Simulation summary

formula, space group, case, method, calculated band-gap energy [eV]
Bi4Sb2SeTe8, Cm, -, sX-LDA, 0.59
Ba2F6Mg, #164, "(10-10) surface, 14.9 Å thick layer", HSE06, 6.72